Calculated properties

Crystal	Case	Theory	Remark	EB(O 1s) (adsorbate-free surface E_vac = 0, calibrated to one experimental line) [eV]	Oxygen 1s core-electron binding energy shift (ΔCEBE) from the same level in the substrate [eV]
amorphous SiO2 with 4.1 OH per nm²	surface O atom (bonded to Si; accepting an H bond from N, accepting an H bond from O; 0.1 Å below the adsorbate-free surface's top heavy atom) beside reacted tBuNH2 (turned into C4H12N (with H from the slab, with no bond to the surface)), coverage 0.69 per nm²	HSE06 ΔSCF on r2SCAN+rVV10 geometries	its lab check passed, but had no case like this; one small patch, and a learned potential made the glass; the surface is metastable, as it has a lower form; other products may be lower	536.15	-2.02